Computed values

Al1 C1 Co2 Fe1 (P4/mmm) by r2SCAN+rVV10 => DOS near E_F (about ±0.4 eV) 0.559 states/eV per atom, DOS spin polarization near E_F -33.25 %, largest on-site spin moment 2.098 Bohr magnetons
Ag4 Cu4 Ge1 (I4/mmm) by PBEsol => DOS near E_F (about ±0.4 eV) 0.290 states/eV per atom, G_VRH 29.33 GPa, E_VRH 81.77 GPa, C11 181.2 GPa, C12 85.41 GPa, C13 118.7 GPa
Pb5 S5 Sn1 Te1 (P3m1), under biaxial strain of -3% in the (11-20) plane by optB88-vdW => DOS near E_F (about ±0.4 eV) 0.076 states/eV per atom
Ge8 Pb3 Sn1 (Pmm2), at p = 1 GPa by LDA => DOS near E_F (about ±0.4 eV) 0.170 states/eV per atom
Al3 Ga2 O8 (C2/m), under biaxial strain of -2% in the (010) plane by TASK => DOS near E_F (about ±0.4 eV) 0.352 states/eV per atom
Cu3 Fe1 N6 Si6 (P-31m) by PBEsol => DOS near E_F (about ±0.4 eV) 0.545 states/eV per atom
ordered TiGe0.25Si1.75 (P4mm) by MS-PBEl => DOS near E_F (about ±0.4 eV) 0.722 states/eV per atom
Al1 B4 Sc1 (P6/mmm), m/n superlattice, m = 1, n = 1 by mBEEF => DOS near E_F (about ±0.4 eV) 0.176 states/eV per atom
α-titanium sesquioxide by r²SCAN => DOS near E_F (about ±0.4 eV) 0.533 states/eV per atom, maximum zone-centre phonon frequency ω_max of the modelled cell 549.5 cm⁻¹
Cu2 Pd1 Pt5 (I4/mmm) by r²SCAN (remark: doubtful) => DOS near E_F (about ±0.4 eV) 0.814 states/eV per atom
Al1 Ni2 Ti1 (I4/mmm) by MS-B86bl => DOS near E_F (about ±0.4 eV) 0.739 states/eV per atom
YSi2 (Fddd) by HSE06 => DOS near E_F (about ±0.4 eV) 0.360 states/eV per atom